Simulation summary

Compound; Symmetry; Method; Remark; Alloy formation enthalpy from the I-4 parent compounds Ag2GaBO4 and Cu2GaBO4 [meV atom⁻¹]
tetragonal GaAgCuBO4; I-4; RPA@r2SCAN; doubtful: the cell and its end members may not have kept one structure; 12.12